DFT results

We ran transition-state theory on optB88-vdW//r2SCAN+rVV10 on the reaction Hf(MeCp)2Me(OMe) → C14H19HfO* + H* (by C-H scission; Hf(MeCp)2Me(OMe) = methoxo(methyl)bis(methylcyclopentadienyl)hafnium) at a full inhibitor layer of butylphosphonic acid (bound by BuPO3H2 → PC4H10O3* + ½ H2; 5.7 per nm²) on pristine Ru(0001) (1.57 nm² supercell, gas pressure 10 Pa) (remark: not checked against measurements; a surface atom is drawn up, over an unknown barrier; from a constrained structure, not a true saddle; the final products' energy is unknown; the reference layer relaxed to a lower form; with estimated vibrations) and found that its log10 of the net rate per site in s⁻¹, ignoring competing reactions (150 °C) is -84.6, its log10 of the net rate per site in s⁻¹, ignoring competing reactions (250 °C) is -69.3 and its log10 of the net rate per site in s⁻¹, ignoring competing reactions (350 °C) is -58.9.